According to PBEsol+DMFT, Na2VS2F (C2/m) (at 16 GPa) has a theoretical VBM–CBM gap of 0.00 eV.

At the GFN1-xTB (tight binding) level, In5P3As2 (C2) shows a compression modulus of 61 GPa.

According to SOGGA, trigonal Mn2Co3In (P-3m1, No. 164) has a magnetic moment of 1.35 Bohr magnetons per atom.

According to PET-OMat-S (machine-learned potential), InGa4As3Sb2 (R3m) has a min. optical phonon freq. at Γ (imag. as negative) of 32.72 cm^-1.

According to LDA, a sheet of Sn4Se3Te (+2.25% biaxial strain in its plane) has a direction-averaged hole mass mh (harmonic mean) of 0.277 m0.

At the PBEsol0 level, monoclinic ordered Cs2Mg0.5Cd0.5Sn (C2/m, No. 12) shows a theoretical minimum direct band gap of 1.319 eV.

At the PET-OMAD-S (machine-learned potential) level, tetragonal MgCu8 (I4/mmm, No. 139) shows a compression modulus of 130 GPa.

According to PBEsol+DMFT, cubic VCd12 (Im-3, No. 204) has a largest long-lived d-shell local moment in the paramagnetic state of 3.796 Bohr magnetons and a largest unscreened (instantaneous) d-shell local moment of 3.955 Bohr magnetons.